Simulation summary

Task: estimate the TASK result for N on O's site near the interface of amorphous HfO2 on amorphous InGaZn4O7 (1.9 Å into the amorphous InGaZn4O7 from interface 2, at a site bonded to 1 Ga + 1 In + 2 Zn) (remark: one site in one model; a metastable level in HSE06; a nearby site is lower; a lower state of another sort isn't counted; includes a wider rearrangement of the stack; not converged with the cell's size; the same calculation in HSE06 missed its lab check).
Answer: thermodynamic transition level ε(+5/+4) relative to the valence band maximum of amorphous InGaZn4O7 1.17 eV and thermodynamic transition level ε(+4/+3) relative to the valence band maximum of amorphous InGaZn4O7 1.02 eV